Compound & Case & Method & Remark & Result \\
\hline
amorphous HfO2 with 6.7 OH per nm² & bis(tert-butylimido)bis(dimethylamido)molybdenum adsorbed, 2.39 nm² cell & HSE06-D3(BJ)//r2SCAN+rVV10 & not checked against measurements; one patch of a glass that a learned potential made & molecular adsorption energy (negative if bound) -1.81 eV \\
bare W(110) & reaction Si(OH)(OtBu)3 → Si(OH)(OtBu)2* + OtBu* (Si(OH)(OtBu)3 = tris(tert-butoxy)(hydroxy)silane) at a full inhibitor layer of (dimethylamino)trimethylsilane (bound by SiMe3(NMe2) → SiC5H14N* + ½ H2; 2.0 per nm²), 1.48 nm² cell, gas at 10 Pa & transition-state theory on r2SCAN+rVV10 & not checked against measurements; from a constrained structure, not a true saddle; the final products' energy is unknown; the inhibitors move aside, over an unknown barrier; with estimated vibrations & log10 of the net rate per site in s⁻¹, ignoring competing reactions (150 °C) -71.9; log10 of the net rate per site in s⁻¹, ignoring competing reactions (250 °C) -59.0; log10 of the net rate per site in s⁻¹, ignoring competing reactions (350 °C) -50.2 \\
bare TiN(100) & reaction [C4H9S]* + Si2Cl6 → Cl* + [C4H9S]Si(SiCl3)Cl2 at a full inhibitor layer of butanethiol (bound by BuSH → C4H9S* + ½ H2; 5.6 per nm²), less one molecule per cell,, 1.78 nm² cell & optB88-vdW//r2SCAN+rVV10 & not checked against measurements; the reference layer relaxed to a lower form & transition-state energy (relative to the separated reactants) 1.45 eV; activation barrier (from the adsorbed state) 2.07 eV \\